At the DFT (PBE) level, AuCuSn2 in Imm2 (-1.5% biaxial strain in the (100) plane) shows a lattice constant a of 4.419 Å, a lattice constant b of 10.53 Å, a lattice constant c of 7.327 Å, a density of 9.698 g/cm³, a mean distance to the nearest neighbour of 2.665 Å and a shortest distance from Au to its first shell of neighbours of 2.632 Å.
According to DFT (PBEsol), lithium calcium hexafluoroaluminate (LiCaAlF6) in P312, no. 149 has a lattice constant a of 4.997 Å, a lattice constant c of 4.826 Å, a density of 2.992 g/cm³ and a mean distance to the nearest neighbour of 1.888 Å. As measured, LiCaAlF6 (colquiriite, P-31c) has a density of 2.95 g/cm³ (calculated from X-ray cell).